First-principles data

According to HISS, the (010) surface of CuGeO3 [P21/c] (10.1 Å film) (remark: doubtful: it includes the strain energy of another functional's geometry) has a surface energy of 1.31 J/m^2.

At the vdW-DF-C09 level, the (001) Ti8In surface [No. 139] (film 7.8 angstroms in thickness) (remark: doubtful: it includes the strain energy of another functional's geometry) shows a surface energy of 2.15 J/m^2.

According to PET-MAD-S 1.6 (machine-learned potential), the (11-20) surface of Y2TeSe [P63/mmc] (4.1 Å film) has a surface energy of 0.71 J/m^2.

At the DFT (LDA) level, a neutral Sb vacancy (6-fold site) in MnSb4Se7 [C2/m] (36-atom cell, from the pure elements) (remark: not the ground state; doubtful: it includes the strain energy of another functional's geometry) shows a formation energy of 1.86 eV.